hydroxylated m-HfO₂(001) at a bridging OH coverage of 7.6 nm⁻², surface O atom (bonded to 2 Hf, and to B of the adsorbate; 0.2 Å below the adsorbate-free surface's top heavy atom) beside reacted B2H6 (rearranged), areal coverage of 0.95 per square nanometer; r2SCAN ΔSCF on r2SCAN+rVV10 geometries (remark: its lab check passed, but had no case like this; other products may be lower); core-level O 1s binding energy (from the vacuum level of the adsorbate-free surface, calibrated to one measured line): 536.13 eV; core-level O 1s binding-energy shift (relative to the substrate's own line): 0.83 eV; initial-state part of the O 1s shift (relative to the substrate's own line): 0.22 eV; final-state (screening) part of the O 1s shift (relative to the substrate's own line): 0.61 eV
Ru(CO)₅(ads) → Ru(CO)₄(ads) + CO(ads) on the Al-terminated (100) surface of RuAl at a C₂H₅ precoverage of 5.0 nm⁻², in-plane cell area 1.61 nm²; RPBE//rev-vdW-DF2; energy of the transition state relative to the gas-phase reactant: 3.61 eV; energy of the transition state less that on the clean surface, both relative to the gas: 4.26 eV
Al(C₂H₅)₃(ads) on (Al,Rh)-terminated RhAl(110) with Cl preadsorbed at 5.9 nm⁻², in-plane cell area 1.01 nm²; rev-vdW-DF2 (remark: this method missed its lab check on clean surfaces; the layer rearranges into a higher form than its reference, and a lower one may exist; it may split as it lands); adsorption energy (negative if bound): -1.06 eV
bare (101) surface of anatase TiO₂, reaction AlMe2* → AlMe* + Me* (further dissociation; following AlMe3 → AlMe2* + Me*; the grafted Al is bonded to two O of the surface), A = 1.16 nm² per surface cell; rev-vdW-DF2//r2SCAN+rVV10 (remark: not checked against measurements); activation barrier: 0.73 eV; reverse barrier: 0.09 eV
amorphous AlOF, ligand transfer F* + AlCl3 → Cl* + AlFCl2, which hands Cl to a top Al atom (originally bonded to 4 F and 2 O), 1.39 nm² cell; r2SCAN+rVV10 (remark: not checked against measurements; one site of one small amorphous model; the starting site has a lower form); adsorption energy before reaction (negative if bound): -1.82 eV; reaction energy (from the separated reactants to the separated products): 0.10 eV; reaction energy (from the separated reactants to the adsorbed products, before desorption): -1.68 eV; desorption energy of the gaseous product: 1.79 eV
aqueous cleavage of the Si-O bond of Si(OH)₂-O in the ring Si(OH)₂O(SiH₂O)₃ (a cluster model of SiO₂) by H₃PO₄ with H₃O⁺, reactants plus 3 explicit H2O, preformed etchant complex conc. 1 M, associative mechanism; PBE0-D3(BJ)/SMD//B3LYP-D4 (remark: this method missed its lab check); Gibbs energy of the reactant complex relative to the separated reactants (25 °C): 25.0 kJ/mol; Gibbs energy of the first transition state relative to the separated reactants (Si-O forms and H transfer, 25 °C): 68.8 kJ/mol; Gibbs energy of the first intermediate relative to the separated reactants (adduct, 25 °C): 52.7 kJ/mol; Gibbs energy of the second intermediate relative to the separated reactants (adduct, 25 °C): 60.0 kJ/mol; Gibbs energy of the third transition state relative to the separated reactants (Si-O breaks and 2 H transfers, 25 °C): 68.7 kJ/mol; Gibbs energy of the product complex relative to the separated reactants (25 °C): 30.5 kJ/mol
bare a-Al₂O₃, surface Al atom (bonded to 3 O, and to Cl of the adsorbate; 0.3 Å below the adsorbate-free surface's top heavy atom) beside intact adsorbed SiH2Cl2, areal coverage of 0.90 per square nanometer; r2SCAN ΔSCF on r2SCAN+rVV10 geometries (remark: its lab check passed, but had no case like this; one small patch, and a learned potential made the glass; at best metastable, as a reacted form is lower); core-level Al 2p3/2 binding-energy shift (relative to the substrate's own line): -0.32 eV; initial-state part of the Al 2p3/2 shift (relative to the substrate's own line): -0.59 eV; final-state (screening) part of the Al 2p3/2 shift (relative to the substrate's own line): 0.27 eV
amorphous InGaZnO_x (In/Ga/Zn molar ratio 2/3/1), Ga atom (neighbours O at 1.87, 1.87, 1.97 and 2.01 Å; H at 1.69 Å; nearest metal Ga at 3.19 Å; 1.69 Å from the defect) at an O vacancy with one H 4.2 Å away (charge -1; as H on metal; the missing O was bonded to 2 In and 2 Ga; the metals nearest to the vacant site are In at 1.6 Å, Zn at 1.8 Å, Ga at 1.9 Å, Ga at 3.1 Å and Ga at 3.6 Å); r2SCAN ΔSCF (remark: not checked against measurements; a learned potential made the glass; it may ionize in a larger cell; metals trap two of the electrons, and in HSE06 such forms are almost never as stable as charge +1; without the cell's charged background, about 0.2 eV higher per unit of positive charge); core-level Ga 2p binding-energy shift (relative to its element's mean in the defect-free film): -0.70 eV
rutile SnO₂ (No. 136), cobalt dopant on a tin site, net magnetization 2 μB (q = +1), 1 μB (q = 0); HSE06 + one-dimensional multiphonon theory (remark: the spin is unsure; other routes probably dominate; such values missed their lab check badly, and real capture can be far faster); direct multiphonon capture cross-section at 300 K (hole capture at charge 0): 2.5e-19 cm²; direct multiphonon capture cross-section at 150 K (hole capture at charge 0): 2e-19 cm²; direct multiphonon capture cross-section at 450 K (hole capture at charge 0): 3.1e-19 cm²; direct multiphonon capture coefficient at 300 K (hole capture at charge 0): 2.5e-12 cm³/s; activation energy of the capture cross-section near 300 K (hole capture at charge 0): 0.01 eV
a-GaZnO (Ga:Zn = 1:1), Ga atom (bonded to 4 O; 3.00 Å from the defect) at interstitial H (charge -1; as H on metal; nearest metals Zn at 1.7 Å, Zn at 1.7 Å, Ga at 2.6 Å, Ga at 3.0 Å and Zn at 3.4 Å); r2SCAN (remark: not checked against measurements; a learned potential made the glass; the structure isn't a minimum in HSE06; usually not the lowest form at this charge; without the cell's charged background, about 0.2 eV higher per unit of positive charge; with the core hole its sign may differ); initial-state Ga 1s binding-energy shift (relative to its element's mean in the defect-free film): 0.40 eV; initial-state Ga 1s binding-energy shift (relative to the same atom without the defect): -0.02 eV
the gas-phase ligand exchange Pt(CH3)2(cod) + SiH(CH3)3 → PtH(CH3)(cod) + Si(CH3)4, cod: 1,5-cyclooctadiene; transition-state theory with Eckart tunneling on r2SCAN-D4//ωB97X-D3(BJ) (remark: not checked against measurements; part of the path wasn't followed, so the barrier may be higher); log10 of the rate constant in cm³ molecule⁻¹ s⁻¹ (100 °C, high-pressure limit): -28.8; log10 of the rate constant in cm³ molecule⁻¹ s⁻¹ (200 °C, high-pressure limit): -26.1; log10 of the rate constant in cm³ molecule⁻¹ s⁻¹ (300 °C, high-pressure limit): -24.3; log10 of the rate constant in cm³ molecule⁻¹ s⁻¹ (400 °C, high-pressure limit): -23.1
V_O + 2F defect close to the HfO₂/Ge(001) interface, 0.4 Å into amorphous HfO₂ from interface 1, the upper Ge(001) face against HfO₂; r2SCAN (remark: one site in one model; shallow levels aren't counted; includes a wider rearrangement of the stack); stable charge across the gap of Ge: 0.00 e
a-InGaZnO₄ (cooling rate 270 K/ps), O atom (bonded to 1 Ga and 2 Zn; 3.00 Å from the defect) at an O vacancy with one H 2.1 Å away (charge -1; as H on metal; the missing O was bonded to 1 Ga and 3 Zn; the metals nearest to the vacant site are Ga at 1.7 Å, Zn at 1.8 Å, Zn at 2.0 Å, Zn at 2.6 Å and Zn at 2.7 Å); r2SCAN (remark: such values missed their lab check; a learned potential made the glass; it may ionize in a larger cell; metals trap two of the electrons, and in HSE06 such forms are almost never as stable as charge +1; includes a lasting rearrangement of the glass); quadrupole coupling C_Q of ¹⁷O: -4.40 MHz; field-gradient asymmetry η: 0.70
rupture of the silicon–carbon bond of the low-k organosilicate model compound Si(OH)₃-CH₃ by HF in an aqueous medium, with 2 extra explicit water molecules and 1 M etchant, via an associative route; r2SCAN-D4/SMD//B3LYP-D4 (remark: this method missed its lab check); Gibbs energy barrier at 25 °C (largest rise from the reactants or any minimum reached first): 149.8 kJ/mol; log10 of the Eyring rate per bond in s⁻¹ (25 °C, 1 mol/L of etchant): -13.5
intermediate of the gas-phase ligand exchange Pt(acac)2 + BCl3 → Pt(acac)Cl + BCl2OC(CH3)(CHC(CH3)(O)), singlet, with both the old and the new bonds; acac: acetylacetonate; r2SCAN-D4//ωB97X-D3(BJ) (remark: not checked against measurements); enthalpy at 298 K relative to the separated reactants: -21.7 kJ/mol
gaseous Ta(SH)4, name: tetrakis(sulfanyl)tantalum; binary-encounter-Bethe (BEB) theory on G0W0 levels//ωB97X-D3(BJ) (remark: not checked against measurements); peak total electron-impact ionization cross section: 22.7 Å²; electron energy at the peak of the ionization cross section: 60 eV
β-Si₃N₄ (No. 176), silicon-silicon pair (Si_N–Si_N), charge state -1, total spin 1/2, N sites with CN = 3 (avg. N–Si 1.73 Å) and CN = 3 (avg. 1.73 Å), point group ≈ C1; r2SCAN on HSE06 geometries (remark: this charge is never the stable one); net spin on all the N atoms: 0.39 electrons; net spin on all the Si atoms: 0.61 electrons
orthorhombic ZnMgO₂ (No. 26), sulfur dopant on an oxygen site, ordered alloy, 2a site coordinated by 2 Mg and 2 Zn at an average distance of 1.98 Å; DD-RSH-CAM (remark: the host's gap may be too wide); transition level above valence band (+4/+2): 1.28 eV; transition level below conduction band (+4/+2): 4.45 eV; transition level above valence band (+2/0): 1.96 eV; transition level below conduction band (+2/0): 3.78 eV
gas-phase ligand exchange Rh(EtCp)(CO)2 + Al(CH3)3 → Rh(CH3)(CO)2 + Al(EtCp)(CH3)2; ωB97M-V//ωB97X-D3(BJ) (remark: not checked against measurements); reaction enthalpy at 298 K: 151.3 kJ/mol; Gibbs energy of reaction at 100 °C and 1 bar: 144.5 kJ/mol; Gibbs energy of reaction at 200 °C and 1 bar: 142.3 kJ/mol; Gibbs energy of reaction at 300 °C and 1 bar: 140.0 kJ/mol; Gibbs energy of reaction at 400 °C and 1 bar: 137.7 kJ/mol
SiCl₄* dissociation into SiCl₃* and Cl* on Si-terminated Mo₃Si(110) with 5.9 preadsorbed I atoms per nm², in-plane cell area 1.35 nm²; harmonic transition-state theory on RPBE//rev-vdW-DF2 (remark: the layer rearranges into a higher form than its reference, and a lower one may exist; DFT didn't follow the whole path; may be too fast, as any rise to the separated fragments isn't counted); log10 of the reaction probability per collision from the gas (300 °C, if the layer doesn't block it): -41.7
zinc-blende SiGe, cobalt in an interstitial position, an ordered alloy, charge 0, spin 3/2, about Td symmetry, nucleus: Ge with 4 Si at 2.40 Å, 4.81 Å from the atom with the most spin, mean of 4 alike; HSE06; net spin on the atom (in its Voronoi cell): 0.001 electrons; net s spin on the atom (in its PAW sphere): 0.002 electrons; net p spin on the atom (in its PAW sphere): -0.001 electrons
amorphous InGaZnO_x (In/Ga/Zn molar ratio 1/3/6), Ga atom (neighbours O at 1.80, 1.86 and 1.87 Å; nearest metal Zn at 2.62 Å; 2.28 Å from the defect) with the most spin in its sphere at an O vacancy holding one H (charge 0; as H on metal; the missing O was bonded to 2 Ga and 2 Zn; nearest metals Zn at 2.0 Å, Zn at 2.1 Å, Ga at 2.1 Å, Ga at 2.3 Å and Zn at 3.1 Å); LAK on r2SCAN geometries (remark: not checked against measurements; a learned potential made the glass; the isotropic part lacks core polarization; this form is never the stable one in HSE06); isotropic ⁶⁹Ga hyperfine coupling: 1373 MHz; principal ⁶⁹Ga hyperfine value (smallest in size): 1298 MHz; principal ⁶⁹Ga hyperfine value (middle in size): 1303 MHz; principal ⁶⁹Ga hyperfine value (largest in size): 1519 MHz
AlN (F-43m), C on Al's site at the intrinsic stacking fault on (111), charge +1; HSE06 on r2SCAN geometries (VASP) (remark: not checked against measurements; uncertain by about 0.02 eV from the potential step across the fault); segregation energy (on the site nearest the fault plane, negative if bound, from the side of the polar fault on which the guest's energy is lower): 0.153 eV; segregation energy (on the lowest site near the fault, negative if bound, from the side of the polar fault on which the guest's energy is lower): 0.016 eV
an O vacancy near the interface of SiO2 on Si(111), 5.3 Å into the amorphous SiO2 from interface 1, at a site bonded to 2 Si; HSE06 (remark: one site in one model); net spin moment (charge state 0): 0.00 μB; shortest distance across the vacancy, Si-Si (charge state 0): 2.47 Å